- Nb1 O5 V1 (010) (space group Cm), 7.4 Å film: MACE-MPA-0 (machine-learned potential) surface energy 0.42 J/m²
- Sn2Si3Ge4C (space group P3m1): PBEsol (remark: doubtful: it includes the strain energy of another functional's geometry) energy of mixing from Sn2Si3C5 and Sn2Si3Ge5 in the P3m1 structure 239.7 meV/atom
- AgReO4 (space group I41/a), (001) surface, 5.7 Å film: PBEsol ionization energy 7.06 eV
- B4 Y1 (100) (space group P4/mbm), 3.5 Å film: PBE surface energy 2.00 J/m²